Relaxed structures from a DFT study of Na on Al's site at the threading edge (a-type) dislocation in AlN (P63mc)

They can include metastable forms and reference structures, such as a clean host or a free molecule. Learned potentials proposed many of the starting structures, and made any amorphous part.

The defect in the dipole's cell (Al339N340Na, net moment 2 μB), relaxed in r2SCAN:
680
Lattice="26.4386 0 -0.0002 1.6211 26.9622 -0.0001 0 0 9.9566" pbc="T T T"
Al 21.078 19.056 0.029
Al 22.192 24.494 0.014
Al 18.695 24.687 0
N 9.002 9.055 1.822
N 22.242 16.184 1.841
N 23.628 18.922 1.823
N 22.167 0.146 1.902
N 18.89 0.194 1.9
N 25.458 0.23 1.9
N 2.345 0.401 1.898
N 15.555 0.389 1.898
N 5.666 0.58 1.898
N 12.239 0.582 1.899
N 8.954 0.666 1.9
N 20.551 2.816 1.896
N 23.786 2.817 1.897
N 0.615 2.91 1.897
N 17.3 2.909 1.898
N 3.929 3.08 1.898
N 13.992 3.096 1.899
N 7.288 3.293 1.901
N 10.638 3.308 1.902
N 18.997 5.52 1.894
N 22.176 5.469 1.892
N 25.363 5.501 1.893
N 2.148 5.618 1.897
N 15.788 5.651 1.899
N 5.439 5.834 1.905
N 12.501 5.878 1.907
N 8.986 6.243 1.933
N 20.663 8.183 1.885
N 23.727 8.163 1.884
N 26.784 8.244 1.883
N 17.624 8.297 1.885
N 3.349 8.429 1.881
N 14.644 8.491 1.882
N 6.232 8.718 1.858
N 11.779 8.771 1.857
N 22.209 10.866 1.876
N 25.198 10.902 1.875
N 19.232 10.966 1.878
N 1.709 11.082 1.877
N 16.302 11.174 1.881
N 4.613 11.339 1.873
N 13.397 11.398 1.873
N 7.504 11.603 1.858
N 10.498 11.624 1.858
N 20.747 13.611 1.869
N 23.702 13.551 1.864
N 26.624 13.729 1.871
N 17.852 13.868 1.882
N 3.086 13.99 1.876
N 14.93 14.063 1.878
N 6.009 14.215 1.871
N 11.998 14.247 1.871
N 9.002 14.302 1.869
N 25.125 16.346 1.858
N 1.561 16.646 1.876
N 19.405 16.562 1.884
N 16.463 16.736 1.881
N 4.497 16.855 1.876
N 13.511 16.901 1.877
N 7.49 16.968 1.876
N 10.509 16.983 1.876
N 21.063 19.248 1.892
N 26.389 19.288 1.871
N 18.083 19.391 1.885
N 2.894 19.488 1.878
N 15.094 19.55 1.878
N 5.919 19.614 1.881
N 12.051 19.647 1.881
N 8.984 19.669 1.881
N 24.056 21.755 1.901
N 19.965 22.034 1.926
N 27.384 22.02 1.894
N 16.846 22.148 1.892
N 4.175 22.193 1.891
N 7.367 22.299 1.889
N 10.534 22.328 1.889
N 13.689 22.276 1.89
N 22.14 24.42 1.927
N 25.489 24.495 1.905
N 2.395 24.695 1.897
N 18.732 24.652 1.901
N 15.424 24.845 1.894
N 5.69 24.864 1.895
N 8.943 24.963 1.894
N 12.175 24.958 1.895
Al 18.381 21.169 2.425
Al 18.91 2.01 2.475
Al 22.167 1.959 2.477
Al 25.436 2.032 2.477
Al 2.304 2.193 2.477
Al 15.608 2.188 2.476
Al 5.639 2.381 2.477
Al 12.281 2.387 2.476
Al 8.964 2.478 2.476
Al 20.575 4.618 2.478
Al 23.775 4.616 2.478
Al 0.56 4.704 2.479
Al 17.365 4.71 2.478
Al 3.831 4.866 2.482
Al 14.102 4.888 2.481
Al 7.182 5.079 2.504
Al 10.74 5.104 2.497
Al 19.107 7.318 2.482
Al 22.189 7.265 2.481
Al 25.282 7.295 2.481
Al 1.916 7.409 2.484
Al 16.059 7.447 2.484
Al 4.92 7.6 2.486
Al 13.079 7.643 2.485
Al 7.76 7.908 2.489
Al 10.271 7.946 2.496
Al 20.693 9.974 2.48
Al 23.714 9.952 2.479
Al 26.725 10.036 2.48
Al 17.704 10.096 2.482
Al 3.245 10.225 2.479
Al 14.77 10.294 2.479
Al 6.147 10.496 2.474
Al 11.872 10.544 2.475
Al 9.007 10.753 2.473
Al 22.21 12.642 2.477
Al 25.207 12.679 2.477
Al 19.234 12.753 2.48
Al 1.709 12.873 2.477
Al 16.327 12.979 2.478
Al 4.615 13.128 2.476
Al 13.41 13.186 2.477
Al 7.526 13.354 2.478
Al 10.489 13.373 2.478
Al 23.722 15.305 2.473
Al 20.729 15.377 2.478
Al 26.641 15.509 2.473
Al 17.87 15.675 2.479
Al 3.092 15.783 2.476
Al 14.941 15.857 2.478
Al 6.022 15.989 2.478
Al 11.992 16.022 2.478
Al 9.004 16.071 2.478
Al 22.248 17.896 2.462
Al 25.099 18.107 2.464
Al 1.488 18.439 2.476
Al 19.505 18.387 2.48
Al 16.544 18.532 2.475
Al 4.443 18.639 2.477
Al 7.467 18.749 2.476
Al 13.55 18.687 2.474
Al 10.514 18.764 2.476
Al 22.73 20.436 2.454
Al 25.854 21.02 2.46
Al 2.623 21.257 2.469
Al 15.234 21.335 2.462
Al 5.803 21.395 2.472
Al 12.1 21.432 2.473
Al 8.96 21.453 2.474
Al 23.853 23.568 2.476
Al 20.366 23.737 2.488
Al 27.222 23.799 2.472
Al 17.019 23.922 2.465
Al 4.086 23.976 2.473
Al 7.339 24.087 2.473
Al 10.557 24.118 2.473
Al 13.771 24.063 2.471
Al 22.145 26.267 2.479
Al 25.451 26.308 2.475
Al 2.342 26.486 2.475
Al 18.798 26.455 2.465
Al 15.477 26.638 2.472
Al 5.661 26.656 2.474
Al 8.946 26.761 2.474
Al 12.201 26.756 2.474
N 7.727 7.825 4.344
N 10.3 7.847 4.346
N 9.009 10.723 4.33
N 23.731 15.281 4.345
N 22.239 17.844 4.318
N 25.091 18.092 4.333
N 18.909 2.031 4.387
N 22.167 1.975 4.388
N 25.437 2.056 4.386
N 2.306 2.222 4.387
N 15.606 2.218 4.386
N 5.644 2.409 4.391
N 12.278 2.413 4.391
N 8.965 2.502 4.392
N 20.577 4.629 4.382
N 23.775 4.628 4.382
N 0.557 4.721 4.383
N 17.369 4.724 4.384
N 3.828 4.889 4.387
N 14.107 4.907 4.388
N 7.203 5.115 4.394
N 10.731 5.131 4.395
N 19.112 7.314 4.374
N 22.19 7.265 4.374
N 25.278 7.295 4.373
N 1.903 7.402 4.37
N 16.074 7.435 4.372
N 4.891 7.577 4.364
N 13.112 7.615 4.365
N 23.716 9.944 4.367
N 20.69 9.963 4.368
N 26.731 10.023 4.367
N 17.698 10.077 4.369
N 3.252 10.206 4.366
N 14.766 10.271 4.368
N 6.152 10.468 4.356
N 11.87 10.513 4.355
N 22.208 12.628 4.361
N 19.218 12.73 4.365
N 25.219 12.662 4.36
N 1.725 12.853 4.364
N 16.314 12.955 4.369
N 4.631 13.106 4.363
N 13.398 13.163 4.364
N 7.536 13.334 4.353
N 10.483 13.353 4.353
N 20.712 15.347 4.355
N 26.654 15.492 4.357
N 17.861 15.65 4.37
N 3.104 15.763 4.366
N 14.932 15.839 4.369
N 6.031 15.974 4.363
N 11.984 16.007 4.364
N 9.004 16.059 4.362
N 19.509 18.349 4.37
N 1.48 18.421 4.365
N 16.55 18.523 4.37
N 4.44 18.63 4.37
N 7.465 18.745 4.37
N 13.549 18.678 4.37
N 10.512 18.759 4.37
N 22.659 20.521 4.376
N 25.823 21.03 4.391
N 18.404 21.176 4.372
N 2.608 21.265 4.384
N 15.241 21.338 4.372
N 5.797 21.404 4.38
N 12.102 21.437 4.377
N 8.958 21.46 4.378
N 23.84 23.591 4.401
N 20.365 23.761 4.413
N 27.214 23.824 4.389
N 4.083 23.999 4.385
N 17.027 23.956 4.381
N 7.339 24.106 4.383
N 10.558 24.133 4.382
N 13.774 24.081 4.383
N 22.138 26.28 4.396
N 25.449 26.333 4.392
N 2.342 26.516 4.388
N 18.797 26.497 4.377
N 5.664 26.684 4.387
N 15.477 26.668 4.386
N 8.948 26.783 4.387
N 12.201 26.778 4.387
Al 5.43 5.844 4.942
Al 12.516 5.886 4.939
Al 8.995 6.301 4.863
Al 9.005 8.996 4.943
Al 23.583 18.903 4.949
Al 18.883 0.228 4.964
Al 22.167 0.17 4.964
Al 25.463 0.26 4.964
Al 2.349 0.432 4.965
Al 15.547 0.427 4.963
Al 5.669 0.605 4.963
Al 12.237 0.605 4.962
Al 8.956 0.684 4.961
Al 20.55 2.837 4.964
Al 23.788 2.838 4.964
Al 0.617 2.936 4.963
Al 17.298 2.934 4.962
Al 3.931 3.107 4.961
Al 13.99 3.122 4.96
Al 7.29 3.322 4.955
Al 10.638 3.332 4.955
Al 19.001 5.531 4.962
Al 22.177 5.48 4.964
Al 25.361 5.514 4.963
Al 2.14 5.632 4.958
Al 15.799 5.662 4.957
Al 20.663 8.181 4.967
Al 23.727 8.163 4.966
Al 26.783 8.241 4.966
Al 17.627 8.29 4.967
Al 3.345 8.416 4.966
Al 14.651 8.474 4.966
Al 6.237 8.685 4.957
Al 11.775 8.734 4.957
Al 22.207 10.857 4.969
Al 25.206 10.891 4.968
Al 19.223 10.952 4.969
Al 1.721 11.065 4.966
Al 16.292 11.154 4.966
Al 4.627 11.316 4.964
Al 13.387 11.375 4.965
Al 7.518 11.575 4.962
Al 10.49 11.595 4.963
Al 23.708 13.534 4.968
Al 20.735 13.59 4.97
Al 26.638 13.712 4.965
Al 17.837 13.845 4.966
Al 3.104 13.968 4.965
Al 14.917 14.044 4.967
Al 6.025 14.194 4.965
Al 11.987 14.228 4.966
Al 9.004 14.286 4.964
Al 22.239 16.154 4.963
Al 25.127 16.331 4.962
Al 19.395 16.527 4.968
Al 1.57 16.623 4.965
Al 16.459 16.725 4.97
Al 4.506 16.838 4.968
Al 13.505 16.887 4.969
Al 7.494 16.958 4.967
Al 10.508 16.973 4.967
Al 21.093 19.116 4.995
Al 26.359 19.262 4.969
Al 18.105 19.384 4.978
Al 2.88 19.475 4.971
Al 15.102 19.542 4.972
Al 5.915 19.61 4.97
Al 12.055 19.642 4.968
Al 8.984 19.667 4.968
Al 24.04 21.761 4.963
Al 27.372 22.031 4.966
Al 4.171 22.205 4.967
Al 16.846 22.157 4.965
Al 7.367 22.309 4.967
Al 10.539 22.335 4.966
Al 13.699 22.28 4.966
Al 22.14 24.449 4.965
Al 25.492 24.523 4.967
Al 2.396 24.722 4.966
Al 18.696 24.723 4.965
Al 5.693 24.886 4.966
Al 15.421 24.866 4.966
Al 8.947 24.979 4.964
Al 12.177 24.972 4.964
Al 19.844 22.112 5.108
N 6.233 8.718 6.836
N 11.779 8.772 6.835
N 9.002 9.055 6.8
N 7.504 11.604 6.837
N 10.498 11.624 6.836
N 23.703 13.549 6.842
N 20.747 13.61 6.847
N 26.624 13.729 6.85
N 6.009 14.215 6.849
N 11.998 14.248 6.85
N 9.002 14.302 6.847
N 22.245 16.176 6.818
N 25.126 16.346 6.837
N 23.63 18.925 6.806
N 26.39 19.288 6.849
N 18.089 19.398 6.844
N 16.84 22.157 6.848
N 22.165 0.146 6.879
N 18.886 0.198 6.882
N 25.458 0.23 6.878
N 2.345 0.401 6.876
N 15.55 0.401 6.875
N 5.666 0.58 6.877
N 12.238 0.584 6.877
N 8.954 0.666 6.878
N 20.55 2.817 6.875
N 23.786 2.817 6.874
N 0.615 2.91 6.875
N 17.299 2.911 6.877
N 3.929 3.08 6.876
N 13.989 3.099 6.877
N 7.288 3.293 6.879
N 10.637 3.309 6.88
N 18.997 5.521 6.873
N 22.176 5.469 6.871
N 25.363 5.501 6.871
N 2.148 5.618 6.876
N 15.788 5.652 6.878
N 5.439 5.834 6.883
N 12.5 5.88 6.885
N 8.986 6.243 6.911
N 20.663 8.183 6.863
N 23.727 8.163 6.862
N 26.784 8.244 6.862
N 17.624 8.298 6.864
N 3.349 8.429 6.859
N 14.644 8.491 6.86
N 22.209 10.866 6.854
N 25.199 10.901 6.853
N 19.231 10.966 6.857
N 1.709 11.082 6.855
N 16.302 11.174 6.859
N 4.613 11.339 6.851
N 13.397 11.399 6.851
N 17.852 13.868 6.859
N 3.086 13.99 6.854
N 14.93 14.065 6.855
N 1.561 16.646 6.854
N 19.403 16.56 6.863
N 16.464 16.741 6.856
N 4.497 16.855 6.855
N 13.511 16.902 6.856
N 7.49 16.969 6.854
N 10.509 16.983 6.854
N 21.07 19.22 6.865
N 2.895 19.488 6.857
N 5.92 19.614 6.859
N 12.053 19.647 6.86
N 15.096 19.553 6.861
N 8.985 19.669 6.86
N 24.05 21.756 6.882
N 19.978 22.016 6.901
N 27.381 22.019 6.872
N 4.175 22.193 6.869
N 7.367 22.299 6.867
N 10.535 22.328 6.866
N 13.691 22.276 6.864
N 22.137 24.425 6.875
N 25.486 24.495 6.885
N 2.395 24.695 6.876
N 18.705 24.693 6.863
N 15.42 24.85 6.873
N 5.69 24.864 6.873
N 8.943 24.962 6.873
N 12.174 24.958 6.872
Al 22.249 17.889 7.432
Al 25.1 18.109 7.444
Al 22.699 20.438 7.421
Al 25.848 21.02 7.437
Al 2.621 21.257 7.446
Al 23.84 23.572 7.443
Al 20.342 23.754 7.388
Al 27.22 23.799 7.449
Al 17.017 23.929 7.446
Al 13.77 24.063 7.45
Al 22.143 26.261 7.444
Al 18.91 2.012 7.455
Al 22.167 1.958 7.452
Al 25.436 2.032 7.454
Al 2.304 2.193 7.455
Al 15.605 2.193 7.455
Al 5.639 2.381 7.455
Al 12.28 2.388 7.455
Al 8.964 2.479 7.455
Al 20.575 4.618 7.456
Al 23.775 4.616 7.456
Al 0.56 4.704 7.457
Al 17.365 4.712 7.457
Al 3.831 4.866 7.46
Al 14.101 4.89 7.459
Al 7.182 5.079 7.482
Al 10.739 5.104 7.476
Al 19.107 7.318 7.46
Al 22.189 7.265 7.459
Al 25.282 7.295 7.459
Al 1.916 7.409 7.462
Al 16.058 7.447 7.462
Al 4.92 7.6 7.464
Al 13.078 7.644 7.464
Al 7.76 7.908 7.468
Al 10.271 7.947 7.474
Al 20.693 9.974 7.459
Al 23.714 9.951 7.458
Al 26.725 10.035 7.458
Al 17.704 10.096 7.46
Al 3.245 10.225 7.457
Al 14.77 10.294 7.457
Al 6.147 10.496 7.453
Al 11.872 10.544 7.454
Al 9.007 10.754 7.451
Al 22.21 12.642 7.455
Al 25.208 12.678 7.455
Al 19.233 12.753 7.458
Al 1.709 12.873 7.455
Al 16.326 12.979 7.456
Al 4.615 13.128 7.454
Al 13.41 13.187 7.455
Al 7.526 13.354 7.456
Al 10.489 13.374 7.456
Al 23.724 15.303 7.451
Al 20.729 15.377 7.456
Al 26.642 15.509 7.452
Al 17.869 15.676 7.455
Al 3.092 15.783 7.455
Al 14.942 15.859 7.456
Al 6.023 15.989 7.456
Al 11.992 16.022 7.457
Al 9.004 16.071 7.456
Al 1.488 18.439 7.454
Al 19.509 18.391 7.455
Al 16.551 18.538 7.46
Al 4.443 18.639 7.455
Al 7.467 18.749 7.455
Al 13.551 18.688 7.455
Al 10.515 18.764 7.455
Al 18.37 21.177 7.483
Al 15.237 21.341 7.456
Al 5.803 21.395 7.45
Al 12.101 21.433 7.451
Al 8.96 21.453 7.452
Al 4.085 23.976 7.451
Al 7.339 24.087 7.451
Al 10.557 24.117 7.451
Al 25.449 26.309 7.451
Al 2.342 26.485 7.453
Al 18.788 26.466 7.456
Al 15.476 26.642 7.451
Al 5.661 26.656 7.452
Al 8.946 26.761 7.452
Al 12.2 26.756 7.452
N 1.903 7.402 9.349
N 4.891 7.577 9.342
N 13.112 7.614 9.343
N 7.726 7.825 9.322
N 10.3 7.846 9.323
N 23.716 9.943 9.345
N 20.69 9.963 9.346
N 26.732 10.022 9.345
N 17.698 10.076 9.347
N 3.252 10.206 9.344
N 14.766 10.27 9.347
N 6.152 10.468 9.334
N 11.869 10.512 9.334
N 9.009 10.723 9.308
N 22.208 12.627 9.339
N 19.217 12.727 9.343
N 25.22 12.661 9.338
N 1.725 12.853 9.343
N 16.312 12.951 9.347
N 4.631 13.106 9.342
N 13.396 13.16 9.342
N 7.536 13.334 9.331
N 10.482 13.352 9.332
N 20.711 15.343 9.333
N 23.732 15.277 9.324
N 26.654 15.492 9.336
N 17.855 15.641 9.348
N 3.104 15.763 9.344
N 14.925 15.83 9.346
N 6.031 15.974 9.341
N 11.982 16.006 9.342
N 9.004 16.059 9.34
N 22.245 17.833 9.294
N 25.092 18.092 9.312
N 1.481 18.421 9.344
N 4.44 18.63 9.348
N 7.464 18.744 9.348
N 13.542 18.677 9.349
N 10.51 18.759 9.348
N 22.672 20.518 9.348
N 18.236 21.099 9.319
N 20.418 24.047 9.302
N 18.908 2.03 9.367
N 22.17 1.982 9.365
N 25.438 2.057 9.364
N 2.306 2.223 9.365
N 15.605 2.216 9.366
N 5.644 2.409 9.369
N 12.277 2.413 9.37
N 8.964 2.502 9.37
N 20.576 4.629 9.361
N 23.776 4.631 9.36
N 0.557 4.722 9.361
N 17.369 4.724 9.362
N 3.828 4.889 9.365
N 14.107 4.907 9.366
N 7.203 5.116 9.372
N 10.73 5.131 9.374
N 19.112 7.314 9.352
N 22.19 7.265 9.352
N 25.278 7.296 9.351
N 16.074 7.434 9.35
N 19.494 18.335 9.352
N 16.53 18.493 9.352
N 25.828 21.032 9.369
N 2.61 21.265 9.362
N 15.208 21.346 9.36
N 5.797 21.404 9.358
N 12.092 21.439 9.356
N 8.955 21.46 9.356
N 23.842 23.597 9.379
N 27.217 23.824 9.367
N 4.083 23.999 9.363
N 17.021 23.954 9.364
N 7.338 24.106 9.361
N 10.556 24.134 9.361
N 13.768 24.084 9.361
N 22.154 26.304 9.369
N 25.453 26.336 9.37
N 2.344 26.516 9.366
N 18.788 26.491 9.37
N 5.664 26.685 9.365
N 15.474 26.667 9.366
N 8.947 26.784 9.365
N 12.199 26.78 9.365
Na 20.468 21.762 9.605
Al 8.995 6.301 9.841
Al 18.878 0.224 9.94
Al 22.182 0.185 9.945
Al 25.466 0.262 9.942
Al 2.35 0.432 9.943
Al 15.542 0.422 9.942
Al 5.669 0.605 9.941
Al 12.236 0.604 9.94
Al 8.955 0.685 9.94
Al 20.549 2.837 9.942
Al 23.791 2.842 9.942
Al 0.618 2.937 9.941
Al 17.297 2.933 9.94
Al 3.931 3.108 9.939
Al 13.989 3.121 9.939
Al 7.29 3.322 9.933
Al 10.637 3.332 9.933
Al 19.001 5.53 9.941
Al 22.177 5.481 9.942
Al 25.362 5.515 9.941
Al 2.14 5.632 9.937
Al 15.798 5.661 9.936
Al 5.43 5.844 9.92
Al 12.516 5.886 9.918
Al 20.663 8.181 9.945
Al 23.727 8.163 9.945
Al 26.783 8.241 9.945
Al 17.627 8.289 9.945
Al 3.345 8.416 9.944
Al 14.651 8.473 9.944
Al 6.237 8.685 9.935
Al 11.775 8.733 9.936
Al 9.005 8.996 9.922
Al 22.207 10.856 9.947
Al 25.206 10.89 9.946
Al 19.222 10.95 9.947
Al 1.721 11.065 9.945
Al 16.292 11.152 9.945
Al 4.627 11.316 9.942
Al 13.386 11.373 9.943
Al 7.518 11.575 9.94
Al 10.489 11.595 9.941
Al 23.709 13.531 9.946
Al 20.734 13.588 9.948
Al 26.638 13.712 9.944
Al 17.835 13.84 9.944
Al 3.104 13.968 9.943
Al 14.914 14.04 9.945
Al 6.025 14.194 9.944
Al 11.987 14.228 9.944
Al 9.004 14.286 9.942
Al 22.24 16.146 9.942
Al 25.126 16.331 9.94
Al 19.386 16.518 9.943
Al 1.57 16.623 9.943
Al 16.451 16.713 9.948
Al 4.506 16.838 9.946
Al 13.504 16.886 9.946
Al 7.494 16.958 9.945
Al 10.507 16.973 9.945
Al 23.582 18.911 9.916
Al 26.36 19.262 9.946
Al 18.079 19.392 9.947
Al 2.88 19.475 9.949
Al 15.099 19.544 9.941
Al 5.915 19.61 9.948
Al 12.052 19.643 9.945
Al 8.983 19.667 9.946
Al 24.05 21.756 9.933
Al 27.375 22.031 9.944
Al 16.866 22.133 9.936
Al 4.171 22.206 9.946
Al 7.366 22.31 9.945
Al 10.534 22.336 9.944
Al 13.688 22.282 9.945
Al 25.499 24.525 9.944
Al 2.398 24.723 9.945
Al 5.693 24.887 9.944
Al 15.422 24.861 9.94
Al 8.946 24.98 9.943
Al 12.175 24.973 9.942
